| formula | space group | case | theory | result |
|---|---|---|---|---|
| Al₈As₇Sb | F4̄3m | Ru substituting for Al, ordered alloy, 16e Wyckoff site, mixed As3Sb1 coordination shell, average bond length 2.49 Å | r²SCAN | nearest-neighbour distance dNN of Ru (neighbour: As), charge +1 2.40 Å; displacement of Ru from the lattice site in charge state +1 0.05 Å; nearest-neighbour distance dNN of Ru (neighbour: As), charge 0 2.40 Å; displacement of Ru from the lattice site in charge state 0 0.10 Å |
| AlAs₈Ga₇ | F4̄3m | Ru substituting for Al, chemically ordered alloy | DD-RSH-CAM | nearest-neighbour distance dNN of Ru (neighbour: As), charge +1 2.36 Å; displacement of Ru from the lattice site in charge state +1 0.05 Å; nearest-neighbour distance dNN of Ru (neighbour: As), charge 0 2.37 Å; displacement of Ru from the lattice site in charge state 0 0.03 Å; nearest-neighbour distance dNN of Ru (neighbour: As), charge -1 2.38 Å; displacement of Ru from the lattice site in charge state -1 0.06 Å |